Simulation summary

[PET-MAD-S 1.6 (machine-learned potential)] Sn2Pb9Si in P3m1: volume = 38 Å³ per atom